PBEsol predicts that perovskite SrZrO3 with 1 Zn for Zr and 2 La for Sr in 8 formula units (lowest arrangement found, stress-free, space group P1, pseudocubic axes a ≤ b ≤ c) (remark: the same calculation in r2SCAN+rVV10 missed its lab check; the cell is polar, so this may be a frozen ferroelectric's response) has a soft-mode frequency along a of 116 cm-1, a soft-mode frequency along b of 151 cm-1, a soft-mode frequency along c of 207 cm-1, a soft-mode share of the ionic permittivity along a of 0.12, a soft-mode share of the ionic permittivity along b of 0.09 and a soft-mode share of the ionic permittivity along c of 0.10.